With optB86b-vdW on r2SCAN geometries, we obtain for vanadium incorporated on the Al sublattice in AlOs in #221 (remark: not checked against measurements) a V impurity formation energy, referenced to bulk V and bulk Al of -0.36 eV.
With DFT-r2SCAN, we obtain for an O atom (bonded to 1 In and 2 Zn; 3.27 Å from the defect) at an O vacancy (charge +2; the missing O was bonded to 2 In, 1 Ga and 1 Zn; nearest metals Zn at 2.2 Å, In at 2.3 Å, In at 2.3 Å, Ga at 2.9 Å and Ga at 3.2 Å) in In-Ga-Zn oxide (amorphous, 1:3:2 metal atomic ratio) (remark: not checked against measurements; a learned potential made the glass; without the cell's charged background, about 0.2 eV higher per unit of positive charge; with the core hole its sign may differ) an initial-state O 1s core-level binding energy shift relative to the O average in the defect-free film of -0.55 eV and an O 1s binding energy shift without final-state effects, relative to the same atom in the absence of the defect of 0.44 eV.